Computed values

We ran r2SCAN on the (010) surface plane of Al<sub>3</sub>Pt<sub>4</sub>Ca<sub>2</sub> (Cmce, #64) and found that its surface formation energy is 1.2 J m-2.